DFT results

We ran B3LYP-D4/C-PCM on the Ga(NH$_{2}$)$_{2}$(NH$_{3}$)–NHGa(NH$_{2}$)$_{2}$(NH$_{3}$) molecule in water (initial state, bond at the dash not yet attacked) and found that its Ga-N distance (bond to the leaving group) is 2.028 Å.